DFT results

formula & space group & system & theory & remark & result \\
\hline
C & #227 & cadmium on a lattice site, charge 0, spin 1, about C3v symmetry, nucleus: C with 3 C at 1.48 to 1.50 Å and 1 Cd at 1.92 Å, with the most spin, mean of 3 alike & DD-PBE0 on HSE06 geometries & - & isotropic ¹³C hyperfine coupling a 24.3 MHz; axial ¹³C hyperfine coupling b (A∥ = a + 2b) 23.7 MHz; net spin on the atom (in its Voronoi cell) 0.383 electrons \\
4H-SiC & #186 & silicon-site scandium complexed with silicon-site scandium, 4H polytype, charge -1, spin 1/2, on the quasi-cubic site of Si and the quasi-cubic site of Si, about C1 symmetry, nucleus: C with 4 Si at 1.87 to 1.90 Å, 2.92 Å from the atom with the most spin & r2SCAN on HSE06 geometries & in a test radical the isotropic part was over 25% off the all-electron value & isotropic ¹³C hyperfine coupling a 11.6 MHz; axial ¹³C hyperfine coupling b (A∥ = a + 2b) 3.11 MHz \\